{"formula": "amorphous InGaZnO4 of low density (4.75 g/cm³)", "case": "Zn atom (neighbours O at 1.96, 1.98, 2.02 and 2.02 Å; nearest metal Zn at 3.08 Å; 4.09 Å from the defect) at an O vacancy holding one H (charge 0; as H on metal; the missing O was bonded to 2 In and 1 Ga; nearest metals Ga at 1.8 Å, In at 2.0 Å, In at 3.0 Å, Zn at 3.1 Å and In at 3.8 Å)", "xc": "r²SCAN", "remark": "not checked against measurements; a learned potential made the glass; the isotropic part lacks core polarization; this form is never the stable one in HSE06", "isotropic ⁶⁷Zn hyperfine coupling [MHz]": 3.6, "principal ⁶⁷Zn hyperfine value (smallest in size) [MHz]": 1.8, "principal ⁶⁷Zn hyperfine value (middle in size) [MHz]": 3.1, "principal ⁶⁷Zn hyperfine value (largest in size) [MHz]": 6.0}